Within rev-vdW-DF2, the reaction Ni(iPr-amd)2* → Ni(iPr-amd)* + iPr-amd* on Al-terminated Ni2Al3(10-11) (iPr-amd: N,N'-diisopropylacetamidinate) is found to have a Ni-N separation at the saddle point for the dissociating bond of 2.77 Å, a ν_imag of the transition state (magnitude, slab frozen) of 78 cm⁻¹, a net atomic Bader charges summed over the adsorbate in the transition state of -3.36 e and a zero-point vibrational energy correction to the forward reaction barrier of -0.02 eV. Within rev-vdW-DF2, AlH(CH3) adsorbed on Al-terminated RuAl(100) precovered with 1.9 tmm per nm² (1.07 nm² cell, tmm: trimethylenemethane) is found to have a shortest aluminum-aluminum bond from adsorbate to surface of 2.56 Å, a shortest Al-Ru distance (adsorbate Al, surface Ru) of 2.59 Å, a shortest H-Al distance (adsorbate H, surface Al) of 1.75 Å, an Al–C bond length in the adsorbate of 1.98 Å, a C–H bond length in the adsorbate of 1.10 Å and an Al–H bond length in the adsorbate of 1.75 Å. Within DD-PBE0 on HSE06 geometries, the fluorine-vacancy pair (F_O–V_O) in hexagonal La₂O₃ (charge -2, spin 3/2, on the O site with 6 La at a mean 2.73 Å and the O site with 4 La at a mean 2.39 Å, about Cs symmetry, nucleus: La with 5 O at 2.35 to 3.02 Å and 1 F at 2.91 Å, with the most spin, mean of 2 alike) (remark: the ground state is unsure) is found to have a net unpaired spin inside the atomic Voronoi polyhedron of 0.382 electrons. Within HSE06, an O vacancy with added H near the interface of amorphous HfO2 on amorphous SiO2 (2.7 Å into the amorphous HfO2 from interface 1) (remark: one site in one model) is found to have a total spin moment in charge state +1 of 0.00 Bohr magnetons, a shortest interatomic distance from the H atom to a bonded neighbour, Hf, charge state +1 of 2.018 Å and an intrinsic atomic orbital (IAO) partial charge of H in charge state +1 of -0.35 e. Within r²SCAN, an O atom (bonded to 1 Ga and 3 Zn at 1.84 to 2.17 Å) in amorphous Ga-Zn oxide (Ga:Zn = 1:1) (defect-free, quenched sample 5) (remark: such values missed their lab check; a learned potential made the glass) is found to have a C_Q(¹⁷O) of 3.23 MHz and a ηQ of 0.69. Mg on Al's site next to Y on Al's site in wurtzite AlN (P63mc) (in its lowest form at each charge) was studied in HSE06 (remark: not checked against measurements), where its charge-state -1 relaxation volume, Fermi level pinned to the valence band edge equals 17.3 Å³, its relaxation volume in charge state -1 with the Fermi level at the conduction band minimum equals 10.3 Å³, its linear strain dependence of the formation energy under in-plane biaxial tension on (001), defect charge -1, Fermi level pinned at the valence band edge equals -542 meV/%, its lowest slope of formation energy vs. tensile strain among defect orientations, uniaxial stress along [100], charge -1, Fermi level at the valence band maximum equals -201 meV/% and its strain coefficient of the formation energy (tension positive) for uniaxial loading along [100] with free lateral relaxation, most positive over orientations, charge -1, Fermi level at EV equals -188 meV/%. The etch step *NH + HF(g) → F (held as an anion, near the surface but with no covalent bond to it) + *NH-H (HF splitting its H-F bond) on GaN(10-10) with coadsorbed NH₂ (one on each surface Ga) and H (one on each surface N) (0.99 nm² slab model) was studied in r2SCAN+rVV10 (remark: not checked against measurements), where its binding energy of the reactant to the surface (negative if bound) equals -0.66 eV. The phosphorus-sulfur pair (P_In–S_P) in zinc-blende InP (charge +1, C3v symmetry, local vibrational mode: the highest of 6 found about its light atoms, 2-fold degenerate) was studied in HSE06 at r2SCAN's lattice (remark: further local modes may be missing), where its harmonic vibrational frequency (64-site supercell, single k-point) equals 405 cm⁻¹.